{"formula": "Pr₃SnC", "sg": "Pm-3m, no. 221", "xc": "r²SCAN", "remark": "4f moments left out", "net magnetization [μ_B/atom]": 0.00}
{"formula": "AgIn3P2Te2", "sg": "Cm", "xc": "r²SCAN", "net magnetization [μ_B/atom]": 0.00}
{"formula": "Cu2GeTeSe2", "sg": "Imm2", "xc": "r²SCAN", "net magnetization [μ_B/atom]": 0.00}
{"formula": "PtSO4", "sg": "C2/c", "xc": "r²SCAN", "net magnetization [μ_B/atom]": 0.00}
{"formula": "Ag₂SiSe₂S", "sg": "Cmc2₁, no. 36", "xc": "HSE06+D3", "net magnetization [μ_B/atom]": 0.00}
{"formula": "Cu16Cd8Sn7MoTe32", "sg": "I-42m", "xc": "r2SCAN+rVV10", "remark": "the magnetic order is undecided", "net magnetization [μ_B/atom]": 0.03}
{"formula": "Gd₂HfN₃", "sg": "P-3m1, no. 164", "xc": "r²SCAN", "remark": "the magnetic order is undecided", "net magnetization [μ_B/atom]": 0.00}
{"formula": "YRhSi₂", "sg": "Cmcm, no. 63", "xc": "r²SCAN", "net magnetization [μ_B/atom]": 0.00}